vdW-DF-C09 gives Ir2SOCl2 (Pm, monoclinic) (remark: doubtful: the cell and its end members may not have kept one structure) an E_mix (ref. IrSCl and IrOCl, both P3m1) of 11.15 meV atom⁻¹.